Calculations on Hf₂CrN₃ (space group Immm) (-1.5% equibiaxial strain in (001)) with DFT (PBEsol) yield a density of states within about 0.2 eV of the Fermi level of 0.308 states/eV per atom, a spin polarisation near the Fermi level of -21.87 %, a largest spin moment on one atom of 2.071 μB and a mean in-plane stress, positive in tension of -8.095 GPa.
With PBEsol+DMFT, we obtain for Sc₂NiAs (space group Amm2) a largest lasting moment of a d shell in the paramagnet of 0.045 μB, a largest instantaneous moment of a d shell of 1.019 μB and a mass enhancement of the quasiparticles of 1.068.
With DFT (r2SCAN), we obtain for MgCd3S4 (space group P3m1) (+3% uniaxial strain along [0001], other dimensions held) a lowest optical phonon at the zone centre (negative if imaginary) of 37.13 cm⁻¹, a mean electronic relative permittivity of 4.948 and a long-wavelength refractive index (mean over directions) of 2.224.
With HISS, we obtain for PbCd4SeTe4 (space group I4/mmm) (on the lattice of PbSn4SeTe4) a computed band gap of 0.00 eV.
With DFT (r2SCAN), we obtain for Ca₂La₄Hf₂ON (space group I4/mmm) a density of states within about 0.2 eV of the Fermi level of 1.204 states/eV per atom.
Calculations on RuPdGaAl (space group F4̄3m) with hybrid DFT (HSE06) yield a lowest optical phonon at the zone centre (negative if imaginary) of 180.5 cm⁻¹.
Calculations on Al₄SeS₃ (space group Cm) with rVV10 yield a bulk modulus of 34 GPa.
With hybrid DFT (HSE06), we obtain for HfNiP (space group P6̄m2) (remark: without LO-TO splitting) a top optical phonon of 439 cm-1.
Calculations on CdPtSn₂O₆ (space group Cmmm) (uniaxial strain ε = -0.75% along [001]) with MACE-MPA-0 (machine-learned potential) yield a volume of 13.0 Å³/atom.
With r2SCAN-L, we obtain for Hf₂PdSi₂ (space group Immm) (pressurized to 1.5 GPa) a density of states within about 0.2 eV of the Fermi level of 0.529 states/eV per atom.
With DFT (r2SCAN), we obtain for InGa₃P₂As₂ (space group R3m) a volume of 22.8 Å³/atom.
Calculations on TaRhPt (space group P6₃/mmc) (using the TaRhCo cell parameters) with DFT (LDA) yield a density of states within about 0.2 eV of the Fermi level of 0.498 states/eV per atom.
With PET-OMat-S (machine-learned potential), we obtain for NiCuGa (space group Amm2) an energy of formation of -0.14 eV/atom.
With HSE12s, we obtain for LaMo₂Ga₂C (space group P4/mmm) (using the LaMo₂Si₂C cell parameters) (remark: without LO-TO splitting) a top optical phonon of 598 cm-1.
With HSEsol, we obtain for TiV₅Sb₂ (space group P4̄m2) a density of states within about 0.2 eV of the Fermi level of 0.504 states/eV per atom.
Calculations on CaPdAl₆ (space group P4/mmm) (-2.4% equibiaxial strain in (001)) with MACE-MPA-0 (machine-learned potential) yield a lowest optical phonon at the zone centre (negative if imaginary) of 95.22 cm⁻¹.
Calculations on Ba3GeO (space group Imma) with hybrid DFT (HSE06) yield a volume of 31.0 Å³/atom.
With BLYP, we obtain for LaYSc₂Au₄Ga₄ (space group C2/m) (remark: doubtful: it includes the strain energy of another functional's geometry) an energy of formation of -0.70 eV/atom.
With rigid-ion Morse (force field), we obtain for ZnSiO3 (space group Amm2) a shear modulus (Hill average) of 55.50 GPa, a Young's modulus (Hill average) of 143.6 GPa, a Poisson's ratio (Hill average) of 0.294, a longitudinal speed of sound in a polycrystal of 7.155 km/s, a transverse speed of sound in a polycrystal of 3.867 km/s and an elastic Debye temperature of 551.3 K.
Calculations on Fe₃Co₂Ni (space group P2/m) with DFT (PBEsol) yield a density of states within about 0.4 eV of the Fermi level of 0.971 states/eV per atom, a spin polarisation near the Fermi level of -60.16 % and a largest spin moment on one atom of 2.694 μB.
Calculations on Ba3FeBi2O9 (space group P-3m1) (at 3 GPa) with AM05+U yield a net moment of 0.30 μB/atom.
Calculations on NaAsSe₃ (space group C2/m) with AM05 (remark: doubtful: it includes the strain energy of another functional's geometry) yield an energy of formation of -0.32 eV/atom.
Calculations on In₄AlN₂Sb₃ (space group R3m) (using the In₄AlN₂As₃ cell parameters) with DFT (PBEsol) yield a lowest optical phonon at the zone centre (negative if imaginary) of -29.73 cm⁻¹.
With SevenNet-0 (machine-learned potential), we obtain for CaGeF₆ (space group Fm3̄m) an energy of formation of -3.02 eV/atom.
With DFT (r2SCAN), we obtain for Ga3Al2P2Bi3 (space group R3m) a density of 5.870 g/cm³, a mean distance to the nearest neighbour of 2.518 Å, a lattice constant a of 4.225 Å, a lattice constant c of 52.25 Å and a mean distance from the Bi site to its 4 nearest neighbours of 2.679 Å.
Calculations on VPd (space group Pmma) (uniaxial strain ε = +1.5% along [100]) with MACE-MPA-0 (machine-learned potential) yield an energy relative to the unstrained cell of 2.076 meV/atom and a uniaxial stress, positive in tension of 3.080 GPa.
With hybrid DFT (HSE06), we obtain for ZnSe (space group R3m) a computed smallest direct gap of 2.525 eV. Experiment gives ZnSe (F-43m) a band gap of 2.82 eV.
With MACE-MPA-0 (machine-learned potential), we obtain for LaOsH₆ (space group R3̄m) (remark: doubtful: it relaxed to a cell whose proportions differ from the given one's by over 8%) an energy of formation of -0.32 eV/atom.
Calculations on In₄NPSb₂ (space group I4̄) with hybrid DFT (HSE06) yield a volume of 26.3 Å³/atom.
With HISS, we obtain for AgIrS₂ (space group P3̄m1) (using the NaIrS₂ cell parameters) a computed band gap of 1.95 eV.
Calculations on hcp Ag (space group P63/mmc) (-2% biaxial strain in the (11-20) plane) with EAM (force field) yield an energy relative to the unstrained cell of 6.487 meV/atom and a mean in-plane stress, positive in tension of -2.933 GPa.
With DFT (PBEsol), we obtain for NaYRuH₆ (space group F4̄3m) (under biaxial strain of -2.4% in the (111) plane, other dimensions fixed) a static permittivity of 11.5.